First-principles data

intermetallic TaRh3 (P63/mmc, hexagonal), (0001)-oriented surface, 4.4 Å film by HISS → work function 4.81 eV
intermetallic HgSnBi2 (Fm-3m, cubic) by HISS+SOC (remark: doubtful) → density of states within about 0.2 eV of the Fermi level 0.578 states/eV per atom, mean Fermi velocity 7.449 10⁵ m/s
Cr2NiCN (Cmc21, orthorhombic) by SevenNet-0 (machine-learned potential) → bulk modulus 228 GPa
fergusonite YNbO4, Cd_{Nb} defect, 1 in 4 by DFT-PBEsol (remark: doubtful: the cell isn't fully relaxed) → substitution energy 11.59 eV
CoPtIr2Ge2Si6 (Pm, monoclinic) by DFT-r2SCAN → density 8.659 g/cm³, mean distance to the nearest neighbour 2.379 Å, lattice constant a 7.026 Å, lattice constant b 3.941 Å, lattice constant c 7.052 Å, β of the conventional cell 110.7 °
Co2Ni2GeSi3 (Pm), neutral Si vacancy (next to 4 Co, 2 Ni and 2 Si), 32-atom cell by DFT-HSE06 → density of states within about 0.4 eV of the Fermi level 0.219 states/eV per atom
intermetallic Ta3Mo (Fm-3m, cubic), V_{Ta}^{0} defect (next to 4 Mo and 4 Ta), 32-atom cell, Ta-rich by r2SCAN+rVV10 (remark: doubtful: it includes the strain energy of another functional's geometry) → formation energy 3.66 eV
lanthanum copper aluminum silicide LaCuAlSi2 (I-4m2, tetragonal), (100)-oriented surface, 8.1 Å film by WC (remark: doubtful: it includes the strain energy of another functional's geometry) → surface energy 1.29 J/m2